Simulation summary

| compound | space group | functional | result |
|---|---|---|---|
| LiSr2PdH5 | P4/mmm | HSE06 | calculated direct band gap 1.78 eV; density ρ 4.14 g/cm3; ΔE vs. competing phases 142 meV per atom |
| Cs2InGaH4 | P21/m | r2SCAN | heat of formation -0.3 eV per atom |
| tetragonal ordered Hf₀.₅Ti₀.₅N | I4₁/amd | r2SCAN | magnetization M 0.0 μB/atom |
| Co2(AsO4)(OH) | Cc | r2SCAN+U | calculated Eg 3.0 eV |
| MgTi3C2 | P63/mmc | r2SCAN | magnetization M 0.0 μB/atom |
| chalcopyrite CaGeN₂ | - | r2SCANh | calculated direct band gap 4.09 eV; density ρ 4.47 g/cm3 |
| rhombohedral AcBiOTe₂ | R3̄m | r2SCAN+rVV10 | cell volume per atom 30 Å^3/atom |
| tetragonal K₄CuO₄ | I4̄2m | r2SCAN | density ρ 2.16 g/cm3; ΔE vs. competing phases 146 meV per atom; energy of cohesion 3.12 eV per atom |